Calculated properties

| crystal | space group | case | theory | result |
|---|---|---|---|---|
| CaPb2Br6 | #166 | - | HSE06 | theoretical direct band gap 3.52 eV |
| PaB4 | #127 | (111) slab | r²SCAN+rVV10 | surface energy σ 2.74 J m-2 |